Calculated properties

At the r²SCAN level, monoclinic MgNb2Ir3Sb3 (space group Cc, no. 9) shows a 11 component of the elastic stiffness tensor in Voigt notation of 264 GPa, a 12 component of the elastic stiffness tensor in Voigt notation of 115 GPa, a 13 component of the elastic stiffness tensor in Voigt notation of 109 GPa, a 22 component of the elastic stiffness tensor in Voigt notation of 261 GPa, a 23 component of the elastic stiffness tensor in Voigt notation of 114 GPa and a 33 component of the elastic stiffness tensor in Voigt notation of 267 GPa.

At the r2SCAN+U level, orthorhombic Rb2CuCoF6 (space group Cmmm, no. 65) shows a closest Cu–F contact distance of 1.90 Å, a closest Co–F contact distance of 2.00 Å and a closest Rb–F contact distance of 2.86 Å.

At the r²SCAN level, monoclinic KGdW2O8 shows a magnetic moment per atom of 0.58 Bohr magnetons per atom.

At the r²SCAN level, tetragonal PdAgAu2 (space group P4/mmm, no. 123) shows an occupation n_4d per Pd atom of 9.4, a DOS-weighted average of E − EF over occupied Pd 4d states of -2.10 eV, an occupation n_4d per Ag atom of 9.9, a DOS-weighted average of E − EF over occupied Ag 4d states of -4.56 eV, an occupation n_5d per Au atom of 9.8 and a DOS-weighted average of E − EF over occupied Au 5d states of -4.18 eV.

At the r²SCAN level, Sr3Pd6Ga2 (space group Im-3m) shows an unscreened plasma frequency of 3.21 eV, a √⟨v_F²⟩ of 4.37 ×10⁵ m/s and a ρ0λ product of 21.8 ×10⁻¹⁶ Ω m².

At the r2SCAN+rVV10 shifted to the HSE06 gap level, orthorhombic CuHgSCl (space group Pmma, no. 51) shows a refractive index n along [100] at λ = 589 nm of 2.86, a refractive index nb at 589 nm of 2.40 and a RI at 589 nm (along c) of 2.55.

At the r²SCAN level, orthorhombic Zr3RhPt2In2Al (space group Amm2, no. 38) shows a formation enthalpy of -0.95 eV atom⁻¹.

According to r²SCAN, hexagonal Hf6ZnBi2 (space group P-62m, no. 189) has a 400–700 nm absorption cross section per volume of a sphere in water in the small-particle limit of 13 μm²/μm³ and a 700–1350 nm absorption cross section per volume of a sphere in water in the small-particle limit of 4.4 μm²/μm³.

According to r²SCAN, tetragonal PuPoO4 (space group I41/amd, no. 141) has a Pu-site μ_spin magnitude (incl. SOC) of 3.46 Bohr magnetons.

According to r2SCAN+rVV10, rhombohedral SrZrSb2 (space group R-3m, no. 166) (remark: metallic, and in good metals electrons carry most of the heat) has a B/G ratio of 1.75, a compressional wave velocity of 4.17 km s⁻¹, a shear-wave speed cs of 2.37 km s⁻¹, a vm of 2.64 km s⁻¹, a Debye temperature (ΘD) of 253 K and a minimum lattice thermal conductivity of 0.51 W/m-K.

At the r²SCAN level, TiFeIrGa (space group F-43m) shows a calculated direct band gap deformation potential ∂Eg,dir/∂ln V of -2.33 eV, a log-log slope of magnetic moment versus volume of 10.7 and an incompressibility K of 201 GPa.

According to r2SCAN+rVV10, triclinic C13H12N2O3 (space group P-1, no. 2) has a CBM effective mass of 3.40 m₀.

At the r²SCAN level, orthorhombic Zr11Fe4Zn9 (space group Cmmm, no. 65) shows a g(EF) of 0.50 per eV per atom.

According to r²SCAN, YSc3 (space group P-6m2) has a NN Sc–Sc separation of 3.27 Å and a NN Y–Y separation of 3.38 Å.

At the r²SCAN level, Hf9TiIn2 (space group P4/mmm) shows an interband part of Im ε(ω) at a photon energy of 3 eV of 13 and an interband part of Im ε(ω) at a photon energy of 5 eV of 8.5.

At the r²SCAN level, orthorhombic La2MnGe4 (space group Amm2, no. 38) shows a density of 6.45 g/cc.